Computed values

## SiH$_3$SiH$_2$* on Si-terminated CoSi$_2$(111) at a preadsorbed EtCp coverage of 3.4 nm⁻², simulation cell of 1.49 nm² in the surface plane
optB88-vdW//rev-vdW-DF2 results
remark: the same calculation in rev-vdW-DF2 missed its lab check on clean surfaces; a bond is so stretched that an adsorbate may be little more than its pieces; the layer has a lower arrangement that the search missed; the clean surface was searched harder than the layer; the clean surface's cell may differ in width
E$_{ads}$ − E$_{ads}$(clean surface), positive if weaker: 0.81 eV